DFT results

PBEsol predicts that the Pd2Te (001) surface [I4/mmm, no. 139] (16.5-Å-thick slab) has a surface energy of 1.4 J/m². MACE-MPA-0 (machine-learned potential) predicts that the (100) surface of Ni8Cu3 [C2/m] (3.8 Å film) has a surface energy of 2.3 J/m². PBEsol gives the Li2SiO3 (110) surface [Cmc2_1, no. 36] (4.7-Å-thick slab) a surface energy of 1.0 J/m². PBEsol predicts that the CoHf3Ge2 (001) surface [Pnma, no. 62] (5.1-Å-thick slab) has a surface energy of 1.9 J/m². HISS predicts that the Mn2BaGe2 (101) surface [I4/mmm, no. 139] (11.5-Å-thick slab) (remark: doubtful: it includes the strain energy of another functional's geometry) has a surface energy of 0.9 J/m². LDA predicts that the IrRuO4 (110) surface [I4_1md, no. 109] (8.9-Å-thick slab) (remark: doubtful: it includes the strain energy of another functional's geometry) has a surface energy of 2.5 J/m². r2SCAN+SOC predicts that the In3Zr (100) surface [I4/mmm, no. 139] (6.3-Å-thick slab) has a surface energy of 1.2 J/m². rMS-RPBEl predicts that the PdHf2H2 (101) surface [I4/mmm, no. 139] (9.2-Å-thick slab) (remark: doubtful: it includes the strain energy of another functional's geometry) has a surface energy of 1.9 J/m². PBEsol gives the (110) surface of Rb2CaBr4 [C2/m] (8.2 Å film) a surface energy of 0.2 J/m². PET-OMAD-S (machine-learned potential) gives the (11-20) surface of InAlTe2 [R3m] (4.1 Å film) a surface energy of 0.1 J/m². r2SCAN gives the LiSb3O4Cl2 (110) surface [Amm2, no. 38] (3.7-Å-thick slab) a surface energy of 0.3 J/m². r2SCAN predicts that the (100) surface of Na2TlNbO4 [I-42m] (14.7 Å film) (remark: doubtful: it includes the strain energy of another functional's geometry) has a surface energy of 0.6 J/m². WC gives the (110) surface of MnAu2Zn [Fm-3m] (8.9 Å film) (remark: doubtful: it includes the strain energy of another functional's geometry) a surface energy of 1.2 J/m². PBEsol predicts that the AuCu3-type GaPu3 (311) surface (4.0-Å-thick slab) (remark: not the ground state) has a surface energy of 1.5 J/m². r2SCAN gives the (110) surface of Hf2Pt2AlSb [I-42d] (6.6 Å film) a surface energy of 1.9 J/m². rMS-RPBEl gives the (101) surface of La4Sc [I4/mmm] (10.7 Å film) (remark: doubtful: it includes the strain energy of another functional's geometry) a surface energy of 0.9 J/m². HSE06 gives the SnInAu2 (11-20) surface [R3m, no. 160] (5.9-Å-thick slab) (remark: doubtful: it includes the strain energy of another functional's geometry) a surface energy of 0.5 J/m². r2SCAN gives the Sr4Sb2N (100) surface [I4/mmm, no. 139] (12.6-Å-thick slab) a surface energy of 0.7 J/m². HISS gives the Ga5P2As2Sb (100) surface [C2, no. 5] (8.9-Å-thick slab) (remark: doubtful: it includes the strain energy of another functional's geometry) a surface energy of 1.2 J/m². r2SCAN predicts that the (110) surface of Na4InBr5 [I4/m] (13.5 Å film) has a surface energy of 0.3 J/m². HSE06 predicts that the ZnBeTe2 (010) surface [Pmc2_1, no. 26] (21.4-Å-thick slab) has a surface energy of 0.3 J/m². MS0 gives the Ag2Ca4Sr (100) surface [P2_1/m, no. 11] (7.7-Å-thick slab) (remark: doubtful: it includes the strain energy of another functional's geometry) a surface energy of 0.6 J/m². r2SCAN gives the (110) surface of Nb2WMo [F-43m] (6.8 Å film) a surface energy of 2.8 J/m². PBEsol predicts that the GaAu5Ba2 (100) surface [I4mm, no. 107] (9.8-Å-thick slab) has a surface energy of 0.7 J/m². HSE06 predicts that the TaBa2As3 (100) surface [Cmcm, no. 63] (12.8-Å-thick slab) (remark: doubtful: it includes the strain energy of another functional's geometry) has a surface energy of 0.6 J/m². HSE06 predicts that the AuCo8 (001) surface [I4/mmm, no. 139] (5.3-Å-thick slab) (remark: doubtful: it includes the strain energy of another functional's geometry) has a surface energy of 1.5 J/m². HSE06 gives the (001) surface of NiTi [P21/m] (13.9 Å film) (remark: doubtful: it includes the strain energy of another functional's geometry) a surface energy of 1.9 J/m². r2SCAN gives the Sn4Ag3 (001) surface [C2/m, no. 12] (5.5-Å-thick slab) a surface energy of 0.5 J/m². MACE-MPA-0 (machine-learned potential) gives the half-Heusler BiPdYb (110) surface (4.7-Å-thick slab) a surface energy of 0.8 J/m². PBEsol gives the InRuSc (10-10) surface [P-62m, no. 189] (10.9-Å-thick slab) a surface energy of 1.6 J/m². HSE06 predicts that the TlCl (001) surface [Fm-3m, no. 225] (19.0-Å-thick slab) has a surface energy of 0.1 J/m². r2SCAN+D4 predicts that the CuAuBa2 (11-20) surface [R3m, no. 160] (9.1-Å-thick slab) has a surface energy of 0.6 J/m².